Simulation summary

[SG4] MgSnZn2O4 (Cm), (010) surface, 8.4 Å film: EA = 2.91 eV
[PET-MAD-S 1.6 (machine-learned potential)] monoclinic HfSnK2Se4 (P2/m), In_Sn, 1-in-4 replacement: substitutional energy = -0.29 eV
[PET-OMat-S (machine-learned potential)] trigonal Ru2ScBa3O9 (P-3m1), La_Ba (site 1 of 2), 1-in-6 replacement: substitutional energy = -1.83 eV
[PBEsol+D3(BJ)] monoclinic Ga2InTeSe2 (Cm), isolated sheet, 1L (remark: doubtful): EA = 4.03 eV
[r²SCAN] trigonal AlGa3N4 (P3m1), C_N (site 8 of 8), dopant: C, 4.17%: lattice parameter a = 3.172 Å, c-axis lattice parameter = 20.66 Å, mean distance between the dopant and its 4 nearest neighbours = 1.969 Å, atomic volume change ΔΩ/Ω_0 = 0.718 %
[PBEsol] orthorhombic Ni4Pd2PtFe (Pmmm), neutral Fe_Pt, relative to the pure elements, supercell of 32 atoms: E_f = -0.01 eV
[HSE06] monoclinic TlKS (P2_1/m), (100) face, 22.2 Å slab: calculated lowest direct band-gap energy E_dir = 2.376 eV
[vdW-DF3-opt1] hexagonal GaTi4GeN2 (P-6m2), (11-20) face, 6.0 Å slab (remark: doubtful: it includes the strain energy of another functional's geometry): specific surface energy = 2.29 J/m²
[HSE06] tetragonal bismuth oxytelluride (I4/mmm), Mn_Bi, 1-in-10 replacement (remark: doubtful: the cell isn't fully relaxed): substitutional energy = -0.92 eV
[MACE-MPA-0 (machine-learned potential)] monoclinic Au3Pd4Ti (C2/m), In_Au (next to 4 Au and 8 Pd), 1-in-12 replacement: substitutional energy = -1.01 eV
[HSE06] cubic CrMo3 (Pm-3n), neutral Va_Cr, Mo-rich limit, 32-atom supercell (remark: doubtful: it includes the strain energy of another functional's geometry): E_f = 4.00 eV
[LDA] orthorhombic Ga3N2P (Imm2), (100) face, 6.8 Å slab (remark: doubtful: it includes the strain energy of another functional's geometry): specific surface energy = 1.21 J/m²